Calculated properties

With HSE06 ΔSCF on r2SCAN+rVV10 geometries, we obtain for a C atom (bonded to 3 H and C; 2.8 Å above the adsorbate-free surface's top heavy atom) of intact adsorbed SiMe3(NEt2) on dried amorphous SiO$_2$ substrate with exposed, strained silicon sites and 1.4 × 10¹⁴ free OH groups per cm² (coverage 0.69 per nm²) (remark: not checked against measurements; one small patch, and a learned potential made the glass; the surface is metastable, as it has a lower form) a core-level C 1s binding-energy shift (relative to C bonded to 3 H and C in gaseous SiMe3(NEt2)) of 1.18 eV.
With r2SCAN ΔSCF on r2SCAN+rVV10 geometries, we obtain for a C atom (in CHO2; bonded to 2 O, and to Ru of the surface) of reacted HCOOH (split into CHO2 (on Ru) and H (on Ru)) on Ru(0001) (clean surface) (coverage 0.99 per nm²) (remark: not checked against measurements; other products may be lower) a ΔE$_B$(C 1s) with Φ of the adsorbate-free surface added, referenced to the C site bonded to H and 2 O in gaseous HCOOH of -4.00 eV, an initial-state part of the C 1s shift (relative to C bonded to H and 2 O in gaseous HCOOH, after adding the adsorbate-free surface's work function) of 0.67 eV and a final-state (screening) part of the C 1s shift (relative to C bonded to H and 2 O in gaseous HCOOH, after adding the adsorbate-free surface's work function) of -4.67 eV.
Calculations on interstitial C (C$_{\mathrm{i}}$) in sapphire (Al$_2$O$_3$) (charge 0, atom: C with 1 O at 1.31 Å and 2 Al at 1.91 to 1.96 Å, part of the defect) with HSE06 ΔSCF on r2SCAN geometries (remark: such values missed their lab check) yield a C 1s core-level binding energy shift relative to substitutional C on the Al site in charge state +1 of -7.24 eV.